crystal & space group & case & theory & remark & semilocal electron affinity [eV] & semilocal ionisation energy [eV] \\
\hline
Na2GeTeO6 & P-31c & (0001) surface & DFT-r2SCAN & - & 1.43 & 5.16 \\
orthorhombic BiTa2O6F & Imma & (110) facet & r²SCAN+rVV10 & the crystal distorts in a learned potential & 4.53 & 7.36 \\